crystal; space group; system; functional; min. V-Al distance at max. stress (neighbors defined at zero strain) [Å]; d_max(V–Al) at peak stress over pairs that are neighbors at zero strain [Å]; min. V-C distance at max. stress (neighbors defined at zero strain) [Å]; d_max(V–C) at peak stress over pairs that are neighbors at zero strain [Å]; shortest interatomic distance d(Al–Al) at the highest stress for pairs that were neighbours before straining [Å]; longest Al–Al bond length at peak stress (bonds as defined in the unstrained crystal) [Å]
V2AlC; P63/mmc; MAX-phase structure, in shear on (0001) along [2-1-10], other stresses relaxed; r²SCAN; 2.63; 3.03; 1.97; 2.05; 2.87; 2.88